Calculated properties

| Formula | Space group | Case | Functional | Remark | Substitution energy E_sub [eV] |
|---|---|---|---|---|---|
| Cs2HgSnTe4 | I-42m, #121 | gold-on-mercury substitution, substitution level 1/4 | PBEsol | - | 1.03 |
| Ba2Ag2NiO2Se2 | I4/mmm, #139 | antimony-on-selenium substitution, substitution level 1/8 | r2SCAN | doubtful: the cells may be in different spin or electronic states, so their differences needn't come from the stated change | 1.91 |
| CsYZnTe3 | Cmcm, #63 | bismuth-on-tellurium substitution (6-fold site), substitution level 1/18 | WC | doubtful: it includes the strain energy of another functional's geometry | 2.16 |
| YInO3 | P63cm | Hf substituting for Y (site 2 of 2), 1 in 6 | MACE-MPA-0 (machine-learned potential) | doubtful | -0.14 |
| Ru7B3 | P63mc | Pt substituting for Ru (site 1 of 3), 1 in 28 | PBEsol | - | 0.19 |
| RaPo3 | P4/mbm, #127 | bismuth-on-polonium substitution (6-fold site), substitution level 1/24 | r2SCAN | doubtful | 1.06 |
| Ag4TeO4S | P213, #198 | manganese-on-silver substitution (6-fold site), substitution level 1/16 | r2SCAN | - | -0.75 |
| Ruddlesden-Popper Ba2ZrO4 | I4/mmm | W substituting for Zr, 1 in 5 | MS0 | doubtful: it includes the strain energy of another functional's geometry | 5.90 |
| Ta5Si3 | Fmmm, #69 | tin-on-silicon substitution (site 1 of 3), substitution level 1/12 | MS-PBEl | doubtful: it includes the strain energy of another functional's geometry | 1.36 |
| Cs2CuBrCl6 | I4/mmm | I substituting for Br, 1 in 4 | HSE06 | doubtful: it includes the strain energy of another functional's geometry | -0.31 |
| WMoSi3C5 | R3m, #160 | germanium-on-carbon substitution (next to 1 Mo and 3 Si), substitution level 1/20 | WC | doubtful: it includes the strain energy of another functional's geometry | 2.53 |
| SrGa2Se2Te2 | Cccm, #66 | chlorine-on-selenium substitution, substitution level 1/8 | MACE-MPA-0 (machine-learned potential) | - | -0.55 |